Calculated properties

A (110)-cut slab of Ba2Zn (ca. 12 Å thick, outermost barium exchanged for hafnium) was studied in GGA-PBEsol, where its average nearest-neighbour interatomic distance equals 2.927 Å, its thickness excluding van der Waals radii equals 8.049 Å and its substituent–host NN distance in the slab equals 2.686 Å.
The (10-10) surface of Cu3Ni3Ti2 [R32] (9.8 Å thick layer) was studied in r²SCAN, where its average nearest-neighbour interatomic distance equals 2.388 Å, its vertical distance between the film's topmost and bottommost nuclei equals 8.388 Å and its shortest interatomic distance equals 2.331 Å.
Within r²SCAN, the (100) surface of HfMoO4 [Cmmm] (13.4 Å thick layer) is found to have an average nearest-neighbour interatomic distance of 1.980 Å, a vertical distance between the film's topmost and bottommost nuclei of 12.83 Å and a shortest interatomic distance of 1.887 Å.
The (001) surface of orthorhombic perovskite calcium ruthenium trioxide (10.6 Å thick layer) was studied in r²SCAN, where its average nearest-neighbour interatomic distance equals 2.015 Å, its vertical distance between the film's topmost and bottommost nuclei equals 9.820 Å and its shortest interatomic distance equals 1.839 Å.
Within HSE06, the (110) surface of GaVO4 [Cmcm] (13.8 Å film) is found to have an average nearest-neighbour interatomic distance of 1.716 Å, a vertical distance between the film's topmost and bottommost nuclei of 12.36 Å and a shortest interatomic distance of 1.599 Å.
Within GGA-PBEsol, the (110) surface of BiK3O4 [P-1] (7.6 Å thick layer) is found to have an average nearest-neighbour interatomic distance of 2.239 Å, a vertical distance between the film's topmost and bottommost nuclei of 6.727 Å and a shortest interatomic distance of 2.004 Å.
Within r²SCAN, the (110) surface of Hf4ZrC2N3 [I4mm] (6.8 Å film) is found to have an average nearest-neighbour interatomic distance of 2.212 Å, a vertical distance between the film's topmost and bottommost nuclei of 4.801 Å and a shortest interatomic distance of 2.121 Å.
The (110) surface of Mn4Nb5Ru [P4/mmm] (8.6 Å thick layer) was studied in GGA-PBEsol, where its average nearest-neighbour interatomic distance equals 2.530 Å, its vertical distance between the film's topmost and bottommost nuclei equals 6.649 Å and its shortest interatomic distance equals 2.398 Å.